triclinic Lu<sub>3</sub>CuO<sub>6</sub> (space group P-1, No. 2), ε = +3% along [100], all other strain components zero; DD-r2SCANH+SOC; calculated lowest direct band-gap energy E<sub>dir</sub>: 2.743 eV
rhombohedral ordered Mg<sub>0.5</sub>Zn<sub>0.5</sub>O (space group R3m, No. 160); PBEsol on HSE06 bands+SOC; directionally averaged electron mobility at room temperature: 229.8 cm² V⁻¹ s⁻¹; μ<sub>e</sub> in the basal plane at room temperature: 230.3 cm² V⁻¹ s⁻¹; c-axis electron mobility μ<sub>n</sub> (300 K): 229.0 cm² V⁻¹ s⁻¹; average in-plane electron mobility at room temperature (strain plane): 229.6 cm² V⁻¹ s⁻¹; μ<sub>e</sub> at room temperature (⊥ strained plane): 230.3 cm² V⁻¹ s⁻¹